Computed values

Within r2SCAN, Au on Ga's site at the As core of the perfect 60° dislocation in gallium(III) arsenide (GaAs) in F-43m (Burgers vector 1/2⟨110⟩, line along ⟨110⟩, glide plane (111), core structure: glide set, with a 5/7 ring and a single period, one defect per 16.0 Å of line) is found to have a nearest-neighbor distance of Au at the dislocation core, charge state 0 of 2.45 Å, a q_Löwdin(Au) at the dislocation core, defect charge q = 0 of 0.46 e, a separation between the most favourable binding site and the centre of the dislocation core in charge state 0 of 2.9 Å and an excess Voronoi volume, in the undecorated dislocation core, of the lowest-energy site for defect charge 0 of -1.8 %.